DFT results

With optB88-vdW, we obtain for NbPS2Sc [No. 160] (under biaxial strain of -1.5% in the (0001) plane) a N(E) within ~0.2 eV of E_F of 0.450 states/eV per atom, an elastic strain energy of 4.715 meV/atom and an avg. in-plane stress (+ = tension) of -2.710 GPa.
With revPBE+D3(BJ), we obtain for AuRb5Se3 [No. 189] (fixed Rb5AgSe3 cell) an electron effective mass of 0.29 m_e.
Calculations on Cu2NbO6Ta [No. 146] (fixed Na2TaNbO6 cell) with PBE (remark: doubtful) yield a harmonic mean of the directional hole effective masses of 3.637 m_e.
With PBEsol, we obtain for CoPd3Si4 [No. 6] (under biaxial strain of -2.4% in the (001) plane) a total DOS at the Fermi energy of 0.285 states/eV per atom, an elastic strain energy of 13.35 meV/atom and an avg. in-plane stress (+ = tension) of -6.600 GPa.
Calculations on GeSi3 [R3m] (+1.5% biaxial strain in the (0001) plane) with PBEsol yield a lattice constant a of 3.938 Å, a c lattice constant of 18.88 Å, a crystal density of 3.082 g cm⁻³, an average nearest-neighbor distance ⟨d_NN⟩ of 2.375 Å, a minimum first-shell coordination distance d_min of Si of 2.351 Å and a distance from silicon to the furthest atom in its first coordination sphere of 2.408 Å.
Calculations on AlGaInP3 [No. 44] with PBE+D3 yield a calculated E_gap of 1.38 eV.
Calculations on GeO6Si2 [No. 5] (uniaxial strain ε = -1% along [100]) with PBE0@PBE yield a calculated E_gap of 7.10 eV.
With PBEsol, we obtain for Fe13Co3 [P4/mmm] a magnetic moment per atom of 2.25 μB/atom.
With r²SCAN, we obtain for Cd5S2SeTe2 [No. 160] (uniaxial strain ε = -0.75% along [0001]) a lattice constant a of 4.391 Å, a c lattice constant of 53.43 Å, a crystal density of 5.362 g cm⁻³, an average nearest-neighbor distance ⟨d_NN⟩ of 2.623 Å, a minimum first-shell coordination distance d_min of Cd of 2.533 Å and a distance from cadmium to the furthest atom in its first coordination sphere of 2.827 Å.
With optB86b-vdW, we obtain for P2Pt [No. 164] a N(E) within ~0.4 eV of E_F of 0.379 states/eV per atom.
Calculations on Al2NP [P3m1] with PBE yield a lowest zone-center optical phonon frequency (negative if imaginary) of 149.2 cm^-1.
Calculations on λ-Fe2W ([0001], [1-100] shear strain component = +2.4%) with PBEsol (remark: doubtful) yield a N(E) within ~0.4 eV of E_F of 1.168 states/eV per atom, a near-E_F spin polarization of 6.51 %, a highest spin magnetic moment among all atomic sites of 1.027 μ_B, an elastic strain energy of 2.798 meV/atom and a shear stress of 3.142 GPa.